We ran r²SCAN+rVV10 on antipolar orthorhombic Pbca HfO2 with a silicon cation fraction of 6.25% (clamped to the polar phase's (111) plane at -3% biaxial strain, in its own lowest orientation, one quasi-random Hf30Si2O64 cell) and found that its effective coordination number of Si is 4.8, its mean bond length of Si is 1.768 Å, its effective coordination number of Hf is 6.7, its mean bond length of Hf is 2.111 Å, its effective coordination number of O is 3.2 and its mean bond length of O is 2.070 Å.

We ran r²SCAN+rVV10 on Si-doped tetragonal Hf0.5Zr0.5O2 (P42/nmc) with 6.25% of the cation sites substituted (clamped to the polar phase's (001) plane at -1% biaxial strain, in its own lowest orientation, one quasi-random Hf15Zr15Si2O64 cell) (remark: the tetragonal cell is distorted, and is tetragonal only on average) and found that its effective coordination number of Si is 4.0, its mean bond length of Si is 1.665 Å, its effective coordination number of Hf is 6.2, its mean bond length of Hf is 2.107 Å, its effective coordination number of Zr is 6.6 and its mean bond length of Zr is 2.139 Å.